At the BEEF-vdW level, tetragonal HfSn2 intermetallic in I4/mmm (at the lattice parameters of NbSn2) shows a calculated band gap of 0.0 eV.
According to HSE06, tetragonal SrMg2Si2 (strontium magnesium silicide) in I4/mmm (at the lattice parameters of BaMg2Si2) has a calculated band gap of 0.0 eV.
At the HSE06 level, hexagonal SiSn in P-6m2 ((0001) biaxial strain, ε = -1%) shows a calculated band gap of 0.7 eV.
At the r2SCAN level, orthorhombic Al6As5Sb in C222 (under 1 GPa) shows a calculated band gap of 1.5 eV.
According to HSE03, tetragonal Ta2Co intermetallic in I4/mcm has a calculated band gap of 0.0 eV. As measured, it has a band gap of 0 eV (C16, a metal, no gap).
At the r2SCAN+D3(BJ) level, cubic SiN2 in Pa-3 (+2% uniaxial strain parallel to [111]) shows a calculated band gap of 5.5 eV.
At the HSE12s level, CaCo2O6 in P-31m (+1.5% uniaxial strain along [11-20]) (remark: doubtful) shows a calculated band gap of 1.8 eV.
At the RS-DDH level, cubic silver tetracyanoborate in P-43m (+2.25% uniaxial strain parallel to [111]) shows a calculated band gap of 8.1 eV.
According to HSE06+D3(BJ), trigonal TlSiS3 in P-31m has a calculated band gap of 1.0 eV.
According to HSE06, rhombohedral InGa2B2P5 in R3m (under 1.5 GPa) has a calculated band gap of 0.9 eV.
According to HSE06, orthorhombic Rb4PdPtH4 (rubidium palladium platinum hydride) in Cmmm has a calculated band gap of 1.8 eV.
According to PBEsol, GaAlN2 in P4/mmm (+1% biaxial strain in the (100) plane) has a calculated band gap of 0.9 eV.